Computed values

* orthorhombic Ti6AlC4 in Cmcm, No. 63: r2SCAN shear modulus 137 GPa, Young's modulus 332 GPa